Computed values

CCSD(T) with measured sublimation enthalpies gives the reaction WOF4(g) + 2 HCHO(g) → W(s) + CO2(g) + CO(g) + 4 HF(g) an enthalpy of reaction at 298 K of 1.07 eV.
CCSD(T) with measured sublimation enthalpies gives the reaction Rh(C2H4)2Cp(g) + 1/2 CH3OH(g) → Rh(s) + CpH(g) + 2 C2H4(g) + 1/2 HCHO(g) an enthalpy of reaction at 298 K of 0.68 eV.
ωB97M-V with measured sublimation enthalpies gives the reaction Ni(CH2CHCH2)Cp(g) + 2 chd(g) → Ni(s) + 10/3 C6H6(g) + 3 H2(g) (chd: 1,3-cyclohexadiene) (remark: this method missed its lab check) an enthalpy of reaction at 298 K of -2.45 eV.